Computed values

BaRuIrAs2(100) [#119], 6.1 Å slab / HISS (remark: doubtful: it includes the strain energy of another functional's geometry) / surface energy σ: 1.36 J m⁻²
Y2ZnAl [Amm2], Cd substituting for Zn, 1 in 6 / DFT (PBEsol) / DOS near E_F (about ±0.4 eV): 1.005 states/eV per atom
Pt2SSe2Te [#4], two-dimensional structure, 3 monolayers / rVV10 / hole effective mass (harmonic mean over directions): 0.900 mₑ
Zr2VFe3 [#166], Hf substituting for Zr, substitution level 1/8 / DFT (PBEsol) / DOS near E_F (about ±0.4 eV): 1.024 states/eV per atom / electron spin polarization in an energy window around E_F: -19.70 % / M_tot per cell: 6.681 Bohr magnetons / maximum local spin moment: 0.873 Bohr magnetons
Mn5Si [#189] / DFT (PBEsol) / elastic stiffness c33: 523.9 GPa / elastic stiffness c44: 72.37 GPa / isotropic Poisson ratio (VRH): 0.361 / longitudinal wave speed c_L in a polycrystal: 7.197 km/s / aggregate shear-wave velocity V_S: 3.353 km/s / elastic-constant Debye temperature T_D: 513.6 K
La2PdCu3Zn4 [#115] / HSE06 hybrid DFT (remark: doubtful: it relaxed to a cell whose proportions differ from the given one's by over 8%) / DOS near E_F (about ±0.4 eV): 0.532 states/eV per atom
SnGeBi4Te8, Pb substituting for Bi (site 2 of 2) in a sheet, 1 in 8 / PET-MAD-S 1.6+D3(BJ) (machine-learned potential) / substitution energy E_sub: -0.37 eV
SrPtWO6(11-20) [#149], 7.9 Å slab / HSE06 hybrid DFT (remark: doubtful: a missing or small moment may come from starting with too little spin, or none) / CBM depth below vacuum: 5.20 eV
ZnSnBi2 [I-42d] / optB86b-vdW / calculated E_gap: 0.00 eV
Cs2AuBr7(100) [#139], 8.0 Å slab / HSE06 hybrid DFT / average nearest-neighbor distance: 2.738 angstrom / distance between the top and bottom atomic planes of the slab: 7.389 angstrom / smallest interatomic separation: 2.447 angstrom
NaYTl2Cl6 [#148] / HISS / calculated E_gap: 5.74 eV
AgAl [C2/m], neutral O interstitial, 24-atom cell, Ag-rich / r2SCAN meta-GGA / energy of formation: -3.71 eV
Mo2Rh2Pt5 [C2/m] / r2SCAN meta-GGA / DOS near E_F (about ±0.2 eV): 0.827 states/eV per atom
Hg3STe2 [#5], I substituting for Te, substitution level 1/8 / MACE-MPA-0 (machine-learned potential) / substitution energy E_sub: -0.45 eV
Co6BGe2 [#189], neutral B antisite on the Ge site, relative to the pure elements, supercell of 27 atoms / r2SCAN meta-GGA / energy of formation: 0.05 eV
NiCu3(110) [#123], 5.3 Å slab / HISS / work function Φ: 4.63 eV